Simulation summary

tetragonal Ni2In2Co in I4mm | HSE06 hybrid DFT | density of states within about 0.2 eV of the Fermi level: 0.331 states/eV per atom | spin polarisation near the Fermi level: -11.22 % | largest spin moment on one atom: 1.830 μB
ZrTiGe in P-62m, at 5 GPa | DFT-LDA | density of states within about 0.2 eV of the Fermi level: 0.694 states/eV per atom
cubic WSi in P2_13, same cell size and shape as CrSi | OFR2 | density of states within about 0.2 eV of the Fermi level: 0.469 states/eV per atom
trigonal AlInNSb in P3m1 | DFT (PBEsol) | density of states within about 0.2 eV of the Fermi level: 0.242 states/eV per atom
orthorhombic V2ZrC in Cmcm, +1.2% biaxial strain parallel to (010) | v2-sregTM | density of states within about 0.2 eV of the Fermi level: 0.751 states/eV per atom
trigonal RuCrV2N4 in P3m1 | rMS-RPBEl | density of states within about 0.2 eV of the Fermi level: 0.592 states/eV per atom
monoclinic Pt2CoFe3 in P2/m, -2.4% biaxial strain parallel to (010) | r2SCAN meta-GGA | density of states within about 0.2 eV of the Fermi level: 0.386 states/eV per atom | spin polarisation near the Fermi level: -38.69 % | largest spin moment on one atom: 3.091 μB
orthorhombic Cu3IrTa4 in Pmmm, +2.25% [010] uniaxial strain | DFT-LDA | density of states within about 0.2 eV of the Fermi level: 0.739 states/eV per atom
monoclinic RuSr3O6 in C2/m, [100] axis strained by -1.5%, remaining dimensions unchanged | DFT (PBEsol) | density of states within about 0.2 eV of the Fermi level: 0.484 states/eV per atom | spin polarisation near the Fermi level: 92.21 % | largest spin moment on one atom: 1.268 μB | energy relative to the unstrained cell: 2.174 meV/atom | uniaxial stress, positive in tension: -2.958 GPa
hexagonal Ga3FeSc3Ge2 in P-62m, +2% biaxial strain parallel to (10-10) | TASK | density of states within about 0.2 eV of the Fermi level: 0.162 states/eV per atom
C40 TiSi2 in P6222 | HSE06 hybrid DFT | density of states within about 0.2 eV of the Fermi level: 0.306 states/eV per atom
orthorhombic CdMgSTe in Amm2 | r2SCAN meta-GGA (remark: doubtful: it relaxed to a cell whose proportions differ from the given one's by over 8%) | density of states within about 0.2 eV of the Fermi level: 0.069 states/eV per atom